Calculated properties

With HSE06+TS (on r2SCAN+D4's structures), we obtain for 1T-ZrTe$_{2}$ (space group P$\bar{3}$m1) (scheme: MBD-FI, parts: layers) a HSE06+TS exfoliation energy of 28.16 meV/Å².
Calculations on the hafnium selenide HfSe$_{3}$ (space group P2$_{1}$/m) (scheme: MBD-FI, parts: layers) with HSE06+TS (on r2SCAN+D4's structures) yield a HSE06+TS exfoliation energy of 24.7 meV/Å².
Calculations on rhombohedral Bi$_{2}$Te$_{3}$ (scheme: MBD-FI, parts: layers) with HSE06+TS (on r2SCAN+rVV10's structures) yield a HSE06+TS exfoliation energy of 16.6 meV/Å².
With HSE06+TS (on r2SCAN+D4's structures), we obtain for ZrNBr (space group R$\bar{3}$m) (scheme: MBD-FI, parts: layers) a HSE06+TS exfoliation energy of 24.1 meV/Å².